When Hg4 Se1 Te3 [R-3m] is calculated with LDA (VWN), the theoretical bandgap energy is 0.00 eV. When N2 Ta1 Ti3 [Imm2] is calculated with revTPSS (remark: doubtful: the average over energy may be far from the value at the Fermi level itself, and can even change the other way), the near-Fermi-level density of states (DOS, window half-width ≈ 0.2 eV) is 0.514 states/eV per atom.